Computed values

Crystal  System  Functional  Remark  Result
amorphous Al2O3 with 7.2 OH per nm²  reaction O-H* + MoO2Cl2 → O-MoO2Cl* + HCl at a full inhibitor layer of chlorotrimethylsilane (bound by SiMe3Cl + H* → SiC3H9* + HCl; 2.7 per nm²), less one molecule per cell,, 1.11 nm² cell, gas at 10 Pa  transition-state theory on rev-vdW-DF2//r²SCAN+rVV10  not checked against measurements; one patch of a glass that a learned potential made; the slab has a lower form; with estimated vibrations  log₁₀ of the net reaction rate per surface site (s⁻¹) at 250 °C, side reactions ignored -1.7; log₁₀ of the net reaction rate per surface site (s⁻¹) at 400 °C, side reactions ignored -1.5; log₁₀ of the net reaction rate per surface site (s⁻¹) at 550 °C, side reactions ignored -1.3
amorphous Si3N4 with 4.3 NH2 and 4.3 NH per nm²  reaction N-H* + HfI4 → N-HfI3* + HI at a full inhibitor layer of acetylacetone (enol) (bound by Hacac + NH2* → C5H7O2* + NH3; 3.4 per nm²), 1.16 nm² cell, gas at 10 Pa  transition-state theory on r²SCAN+rVV10  not checked against measurements; from a constrained structure, not a true saddle; its edge-sharing tetrahedra may be unusually reactive; one patch of a glass that a learned potential made; other bonds change too; the final products' energy is unknown; the slab has a lower form; with estimated vibrations  log₁₀ of the net reaction rate per surface site (s⁻¹) at 150 °C, side reactions ignored -56.3; log₁₀ of the net reaction rate per surface site (s⁻¹) at 250 °C, side reactions ignored -44.7; log₁₀ of the net reaction rate per surface site (s⁻¹) at 350 °C, side reactions ignored -38.0
amorphous HfO2 with 6.7×10¹⁴ OH/cm²  reaction [C5H9O2]* + HfCp(NMe2)3 → NMe2* + [C5H9O2]Hf(C5H5)(NMe2)2* (HfCp(NMe2)3 = (cyclopentadienyl)tris(dimethylamido)hafnium) at a full inhibitor layer of pivalic acid (bound by tBuCOOH + OH* → C5H9O2* + H2O; 3.3 per nm²), less one molecule per cell,, 1.19 nm² surface unit cell, gas-phase pressure of 10 Pa  transition-state theory on rev-vdW-DF2//r²SCAN+rVV10  not checked against measurements; a product has no bond to the surface, and might desorb; an unconfirmed saddle; one patch of a glass that a learned potential made; with estimated vibrations  log₁₀ of the net reaction rate per surface site (s⁻¹) at 150 °C, side reactions ignored -20.8; log₁₀ of the net reaction rate per surface site (s⁻¹) at 250 °C, side reactions ignored -17.9; log₁₀ of the net reaction rate per surface site (s⁻¹) at 350 °C, side reactions ignored -16.0
amorphous SiO2 with 4.1×10¹⁴ OH/cm²  reaction O-H* + AlMe2(OiPr) → O-AlMe2* + iPrOH (AlMe2(OiPr) = isopropoxodimethylaluminium) at a full inhibitor layer of bis(dimethylamino)dimethylsilane (bound by SiMe2(NMe2)2 + H* → SiC4H12N* + C2H7N; 2.1 per nm²), less one molecule per cell,, 1.45 nm² surface unit cell, gas-phase pressure of 10 Pa  transition-state theory on optB88-vdW//r²SCAN+rVV10  not checked against measurements; one patch of a glass that a learned potential made; the reference layer relaxed to a lower form; the slab has a lower form; with estimated vibrations  log₁₀ of the net reaction rate per surface site (s⁻¹) at 150 °C, side reactions ignored 1.6; log₁₀ of the net reaction rate per surface site (s⁻¹) at 250 °C, side reactions ignored 4.0; log₁₀ of the net reaction rate per surface site (s⁻¹) at 350 °C, side reactions ignored 4.1
pristine Ru(0001)  reaction AlMe2(OiPr) → AlMe(OiPr)* + Me* (AlMe2(OiPr) = isopropoxodimethylaluminium) at a full inhibitor layer of bis(dimethylamino)dimethylsilane (bound by SiMe2(NMe2)2 → SiC6H17N2* + ½ H2; 1.9 per nm²), 1.57 nm² surface unit cell, gas-phase pressure of 10 Pa  transition-state theory on rev-vdW-DF2//r²SCAN+rVV10  not checked against measurements; from a constrained structure, not a true saddle; the inhibitors move aside, over an unknown barrier; the product can fall back, so it assumes a further step that takes 1 s; the top may be a constrained point on the way into the layer; with estimated vibrations  log₁₀ of the net reaction rate per surface site (s⁻¹) at 150 °C, side reactions ignored -5.4; log₁₀ of the net reaction rate per surface site (s⁻¹) at 250 °C, side reactions ignored -7.4; log₁₀ of the net reaction rate per surface site (s⁻¹) at 350 °C, side reactions ignored -8.7
pristine W(110)  reaction Hthd → C11H19O2* + H* (in which further bonds part too; Hthd = 2,2,6,6-tetramethyl-3,5-heptanedione (enol)), 1.48 nm² surface unit cell, gas-phase pressure of 10 Pa  transition-state theory on r²SCAN+rVV10  this method missed its lab check on sticking probabilities; other bonds change too  log₁₀ of the net reaction rate per surface site (s⁻¹) at 150 °C, side reactions ignored 4.3; log₁₀ of the net reaction rate per surface site (s⁻¹) at 250 °C, side reactions ignored 4.2; log₁₀ of the net reaction rate per surface site (s⁻¹) at 350 °C, side reactions ignored 4.2; log₁₀ of the net reaction rate per surface site (s⁻¹) at 450 °C, side reactions ignored 4.2
pristine Mo(110)  reaction Ru(EtCp)2 → Ru(EtCp)* + EtCp* (Ru(EtCp)2 = bis(ethylcyclopentadienyl)ruthenium) at a full inhibitor layer of aniline (bound by aniline → C6H6N* + ½ H2; 2.6 per nm²), 1.54 nm² surface unit cell, gas-phase pressure of 10 Pa  transition-state theory on rev-vdW-DF2//r²SCAN+rVV10  not checked against measurements; from a constrained structure, not a true saddle; its electronic state is in doubt; the final products' energy is unknown; with estimated vibrations  log₁₀ of the net reaction rate per surface site (s⁻¹) at 150 °C, side reactions ignored -71.3; log₁₀ of the net reaction rate per surface site (s⁻¹) at 250 °C, side reactions ignored -57.9; log₁₀ of the net reaction rate per surface site (s⁻¹) at 350 °C, side reactions ignored -48.8
bare TiN(100)  reaction [C4H9S]* + Ru(PhEt)(Et-chd) → [C4H9S]Ru(PhEt)* + Et-chd (Ru(PhEt)(Et-chd) = (1-ethyl-1,4-cyclohexadiene)(ethylbenzene)ruthenium) at a full inhibitor layer of butanethiol (bound by BuSH → C4H9S* + ½ H2; 5.6 per nm²), less one molecule per cell,, 1.78 nm² cell, gas at 10 Pa  transition-state theory on rev-vdW-DF2//r²SCAN+rVV10  not checked against measurements; from a constrained structure, not a true saddle; its electronic state is in doubt; the final products' energy is unknown; the reference layer relaxed to a lower form; with estimated vibrations  log₁₀ of the net reaction rate per surface site (s⁻¹) at 150 °C, side reactions ignored -50.3; log₁₀ of the net reaction rate per surface site (s⁻¹) at 250 °C, side reactions ignored -41.0; log₁₀ of the net reaction rate per surface site (s⁻¹) at 350 °C, side reactions ignored -34.6
pristine Cu(111)  reaction Hf(NMe2)4 → C8H23HfN4* + H* (by C-H scission; Hf(NMe2)4 = tetrakis(dimethylamido)hafnium) at a full inhibitor layer of pyrrole (bound by pyrrole → C4H4N* + ½ H2; 4.0 per nm²), less one molecule per cell,, 1.48 nm² surface unit cell, gas-phase pressure of 10 Pa  transition-state theory on optB88-vdW//r²SCAN+rVV10  not checked against measurements; assumes that the H is carried off; with estimated vibrations  log₁₀ of the net reaction rate per surface site (s⁻¹) at 150 °C, side reactions ignored -0.3; log₁₀ of the net reaction rate per surface site (s⁻¹) at 250 °C, side reactions ignored -1.3; log₁₀ of the net reaction rate per surface site (s⁻¹) at 350 °C, side reactions ignored -1.9